crystal	space group	system	theory	remark	result
hydroxylated α-cristobalite SiO2(101) (single silanols, 4.9 OH/nm²)	-	band of the Si-O stretch of OH bonded to Si (mixed with the motion of the slab's own bonds; the lower in wavenumber of 2 such; one mode per cell) at the reacting site after the step O-H* + Mo(NtBu)2(NMe2)2 → O-Mo(NtBu)2(NMe2)* + HNMe2, cell area 1.6 nm²	GGA-PBEsol	such values missed their lab check in r2SCAN+rVV10; the product may have lower forms	harm. freq. 887 cm-1
H-terminated 4H-SiC(000-1) with bilayer steps	-	band of the Si-H stretch of SiH3 bonded to Si (3 modes per cell) at the reacting site after the step SiH2(g) + H* → SiH3* (at a surface Si atom at a step's edge; with very narrow terraces), cell area 2.6 nm²	r²SCAN+rVV10	the product may have lower forms	harmonic band position averaged over modes with intensities as weights 2189 cm-1; Morse-corrected vibrational frequency 2112 cm-1; ω_harm (D in place of H) 1575 cm-1
otherwise H-covered Ge(110)	-	band of the symmetric Si-H stretch of SiH3 bonded to Ge (one mode per cell) at the reacting site after the step SiH4(g) → SiH3* + H* (at two bonded surface atoms (bare Ge and bare Ge)), 1.4 nm² cell	r²SCAN+rVV10	the product may have lower forms	harm. freq. 2195 cm-1; Morse-corrected vibrational frequency 2117 cm-1; ω_harm (D in place of H) 1564 cm-1
baddeleyite-type hafnium(IV) oxide	-	complex of Hf-site Ba and a H interstitial defect, charge -3, C1 symmetry, local vibrational mode: the highest of 3	r²SCAN	may depend on the cell's size and k-points	harm. freq. 1334 cm-1; harmonic LVM frequency ω after D-for-H substitution at the defect 960 cm-1
β-Si3N4(0001) with 6.0 NH2/nm² and 6.0 NH/nm²	-	band of the rock of NH2 bonded to two Si (one mode per cell) at the reacting site after the step N-H* + MoF6 → N-MoF5* + HF, cell area 1.5 nm²	GGA-PBEsol	such values missed their lab check in r2SCAN+rVV10; the product may have lower forms; less sure, as it couples to atoms that were held	harm. freq. 820 cm-1
hydroxyl-terminated bixbyite In2O3(111) with 3.4 bridging OH groups per square nanometer	-	band of the skeletal bend at Si bonded to three C and O (mixed with the skeletal bend at In bonded to six O; antisymmetric In-O stretch of O bonded to two In and Si; the higher in wavenumber of 2 such; one mode per cell) at the reacting site after the step O-H* + SiMe3(NMe2) → O-SiMe3* + HNMe2, cell area 1.8 nm²	r²SCAN+rVV10	such values missed their lab check in r2SCAN+rVV10; noisy force constants; the product may have lower forms; less sure, as it couples to atoms that were held	harm. freq. 375 cm-1; ω_harm (D in place of H) 352 cm-1
Si(100)-(2×1):H with one H bonded to each Si of every dimer	-	band of the rock of CH3 bonded to C (mixed with the C-C stretch of CH2 bonded to C and Si; C-C stretch of CH3 bonded to C; the higher in wavenumber of 2 such; one mode per cell) at the reacting site after the step Si-H* + Si(nPr)(OMe)3 → Si-Si(nPr)(OMe)2* + MeOH, cell area 1.2 nm²	rev-vdW-DF2	the product may have lower forms	harm. freq. 885 cm-1
bare α-Al2O3(0001)	-	band of the antisymmetric Al-O stretch of O bonded to three Al and Hf (mixed with the skeletal bend at Al bonded to six O; one mode per cell) at the reacting site after the step HfCl4 → HfCl3* + Cl*, 1.4 nm² cell	GGA-PBEsol	such values missed their lab check in r2SCAN+rVV10; the product may have lower forms	harm. freq. 778 cm-1
calcium difluoride	Fm-3m	complex of F-site O and the F vacancy, charge 0, C2v symmetry, local vibrational mode: the 3rd highest of 3	HSE06 at r²SCAN's lattice	may lie within the host's longitudinal optical band	harm. freq. 448 cm-1
wurtzite GaN	P63mc	O on N's site, charge +1, C3v symmetry, local vibrational mode: the 2nd highest of 2, in a phonon gap	r²SCAN	its lab check passed, but had no case like this	harm. freq. 428 cm-1; harmonic frequency ω with the defect oxygen atom labeled as ¹⁸O instead of ¹⁶O 408 cm-1
gaseous SnH2F	-	name: fluorodihydridotin	ωB97X-D3(BJ)	-	vibrational wavenumber in the harmonic approximation (mode 1 out of 6, lowest first) 509 cm-1; vibrational wavenumber in the harmonic approximation (mode 2 out of 6, lowest first) 581 cm-1; vibrational wavenumber in the harmonic approximation (mode 3 out of 6, lowest first) 608 cm-1; vibrational wavenumber in the harmonic approximation (mode 4 out of 6, lowest first) 702 cm-1; vibrational wavenumber in the harmonic approximation (mode 5 out of 6, lowest first) 1872 cm-1; vibrational wavenumber in the harmonic approximation (mode 6 out of 6, lowest first) 1912 cm-1
ordered Hf0.5Zr0.5O2	Pc	complex of the O vacancy and a H interstitial defect, polar orthorhombic phase, Hf and Zr in alternate (001) planes, charge -3, at a 3-fold site of O, C1 symmetry, local vibrational mode: the 2nd highest of 3	r²SCAN	-	harm. freq. 1135 cm-1; harmonic frequency calculated in the 96-atom host supercell with one k-point 1153 cm-1; harmonic LVM frequency ω after D-for-H substitution at the defect 813 cm-1
β-gallium sesquioxide	-	complex of Ga-site Li and a H interstitial defect, charge -1, at a 4-fold site of Ga, Cs symmetry, local vibrational mode: the 2nd highest of 2, a bend or wag of H across its bond to O	RPBE at r²SCAN's lattice	may lie within the host's longitudinal optical band	harm. freq. 829 cm-1
AlN(0001) surface with 75% of the surface Al sites terminated by OH and 25% by H2O	-	band of the torsion of OH2 bonded to Al (mixed with the Al-O stretch of OH bonded to Al; bend of OH bonded to Al; one mode per cell), cell area 1.0 nm²	r²SCAN+rVV10	the slab has an unscreened polarization field; noisy force constants	harm. freq. 759 cm-1
hydroxylated wz-ZnO(0001) with 5.6 OH per nm² in bridging positions	-	band of the symmetric C-H stretch of CH3 bonded to Si (3 modes per cell) at the reacting site after the step O-H* + SiMe3(NMe2) → O-SiMe3* + HNMe2, cell area 1.1 nm²	rev-vdW-DF2	such values missed their lab check in r2SCAN+rVV10; the slab has an unscreened polarization field; the product may have lower forms	harmonic band position averaged over modes with intensities as weights 2916 cm-1